First-principles data

The reaction La-O + HCl → La-Cl + H-O of one molecule with one La-O bond in amorphous LaAlO3 (at one 2.7 Å bond picked as typical, with the attacked La bonded to 7 O, and the leaving O to 2 Al and 2 La at angles of 77°, 92° and 134° to the bond, in the product) was studied in r²SCAN+rVV10 (remark: a learned potential made the glass; other bonds change too; the molecule falls apart with no barrier; the attacked bond doesn't fully break), where its separation between the La under attack and the departing O equals 2.63 Å, its La···Cl separation of the attacked centre and the guest molecule's Cl equals 2.98 Å, its separation between the incoming molecule's Cl and the transferred H equals 2.88 Å and its distance d(O–H) between the leaving and transferred atoms equals 1.00 Å.